| compound | case | theory | remark | bonded Ru–H distance [Å] | Ru-Ru bond length (min) [Å] | maximum Ru–Ru bond length [Å] | interatomic distance of the Ru-Si bond (substrate to adsorbate) [Å] |
|---|---|---|---|---|---|---|---|
| bare Ru(0001) | surface Ru atom (bonded to H and 9 Ru, and to Si of the adsorbate; 0.1 Å above the adsorbate-free surface's top heavy atom; one of 2 alike) beside the adsorbed product of the step SiH3(NiPr2) → SiH3* + NiPr2*, coverage 0.99 per nm² | r2SCAN+rVV10 | the product may have lower forms | 1.69 | 2.61 | 2.79 | 2.40 |